| Compound | Space group | Case | Theory | Remark | Result |
|---|---|---|---|---|---|
| Pd₁₂MnHf₃ | P4/mmm, No. 123 | - | rMS-RPBEl | - | net moment 0.28 μB/atom |
| MgCdTe2 | P4/mmm | - | LDA | - | density of states within about 0.2 eV of the Fermi level 0.322 states/eV per atom; mean Fermi velocity 4.420 10⁵ m/s; shear modulus (Hill average) 27.26 GPa; Young's modulus (Hill average) 70.67 GPa; elastic constant C11 91.76 GPa; elastic constant C12 47.15 GPa |
| AlGaIr₂Zr₂ | P-6m2, No. 187 | - | AM05 | doubtful: it relaxed to a cell whose proportions differ from the given one's by over 8% | density of states within about 0.2 eV of the Fermi level 0.632 states/eV per atom |
| Mg₄RbSb₃ | P4/mmm, No. 123 | uniaxial strain ε = -1% along [001] | HSE06 | - | theoretical band gap 1.32 eV |